First-principles data

r2SCAN meta-GGA gives Cu2Ta in I4/mmm, no. 139 an electronic density of states near the Fermi level (within about 0.2 eV) of 0.792 states/eV per atom, a mean Fermi speed of 5.400 10⁵ m/s, a G_VRH of 48.77 GPa, a polycrystalline Young's modulus (Hill) of 134.2 GPa, an elastic tensor component C11 of 217.0 GPa and an elastic tensor component C12 of 163.4 GPa.
rev-vdW-DF2 gives AlCuNiRu in P4mm, no. 99 an electronic density of states near the Fermi level (within about 0.2 eV) of 0.969 states/eV per atom and a mean Fermi speed of 2.934 10⁵ m/s.
r2SCAN meta-GGA gives B2Ni5Pd in Immm, no. 71 an electronic density of states near the Fermi level (within about 0.2 eV) of 0.520 states/eV per atom, a G_VRH of 74.41 GPa, a polycrystalline Young's modulus (Hill) of 200.3 GPa, a Hill-averaged Poisson ratio of 0.346, a longitudinal wave speed c_L in a polycrystal of 6.053 km/s and a v_t (polycrystal) of 2.938 km/s.
HSEsol predicts that Al5RuU in P4/mmm, no. 123 (remark: not the ground state) has an electronic density of states near the Fermi level (within about 0.2 eV) of 0.435 states/eV per atom, a spin polarization ratio near the Fermi energy of 17.91 % and a max. atomic spin moment m_s of 1.956 μB.
HSE06 hybrid DFT predicts that C4CrHfTa2 in C2/m, no. 12 has an electronic density of states near the Fermi level (within about 0.2 eV) of 0.153 states/eV per atom, a spin polarization ratio near the Fermi energy of -31.62 % and a max. atomic spin moment m_s of 2.594 μB.
DFT-LDA predicts that AuCu2Te6 in P-31m, no. 162 has an electronic density of states near the Fermi level (within about 0.2 eV) of 0.474 states/eV per atom.
MS-PBEl gives monoclinic CoGe in C2/m an electronic density of states near the Fermi level (within about 0.2 eV) of 0.474 states/eV per atom.
WC predicts that CrMn2 in Fd-3m, no. 227 (lattice fixed to that of WMn2) has an electronic density of states near the Fermi level (within about 0.2 eV) of 1.652 states/eV per atom and a max. atomic spin moment m_s of 0.001 μB.